First-principles data

r2SCAN predicts that MoCr$_4$In [F$\bar{4}$3m] (in the MoCr$_4$Al lattice) has a K$_0$ of 290 GPa.
PBEsol predicts that Fe$_4$ZnGa [C2/m] (magnetic configuration: parallel) has an average volume per atom of 11.7 Å³/atom.